Calculated properties

compound & system & theory & remark & result \\
\hline
Si(111) whose top-layer Si atoms each carry one H & etch step (*Si)GeI3 + HF(g) → *SiH + GeI3F(g) (HF breaking the last Ge-Si back bond), A = 1.15 nm² per surface cell & transition-state theory on HSE06-D3(BJ)//r2SCAN+rVV10 with a ωB97M-V cluster correction & r2SCAN+rVV10 missed its lab check on barriers & log10(rate/s⁻¹) per free site, from the gas at 1 Torr and 25 °C -37.6; log10(rate/s⁻¹) per free site, from the gas at 1 Torr and 250 °C -20.2; log10(rate/s⁻¹) per free site, from the gas at 1 Torr and 600 °C -10.8; lg(k/s⁻¹) at 25 °C, reactant already adsorbed -31.8; lg(k/s⁻¹) at 250 °C, reactant already adsorbed -13.2 \\
free pair of neutral chlorine and cadmium atoms & lowest-energy state found, classical scattering from the repulsive branch, as a function of c.m. collision energy & scalar-relativistic PBE0 & not checked against measurements & MTCS at 100 eV 4.02 Å²; MTCS at 300 eV 2.44 Å²; MTCS at 1000 eV 1.31 Å² \\
gaseous InF2(NCMe) & name: (acetonitrile)difluoroindium & ωB97M-V//ωB97X-D3(BJ) & not checked against measurements & adiabatic electron affinity EA_ad (anion fragments into a weakly bound complex) 3.16 eV \\
amorphous HfO2 surface with an OH density of 6.7 nm⁻² & reaction O-H* + Ta(NMe2)5 → O-Ta(NMe2)4* + HNMe2 (first ligand exchange), lateral cell area of 1.19 nm² & r2SCAN+rVV10 & this method missed its lab check on barriers; a barrierless path may exist; one patch of a glass that a learned potential made & ΔE_TS with reactants at infinite separation as reference -1.20 eV; backward barrier from the adsorbed products 0.62 eV; energetic span δE, max(E_j − E_i) with state j after state i, desorption included 0.32 eV \\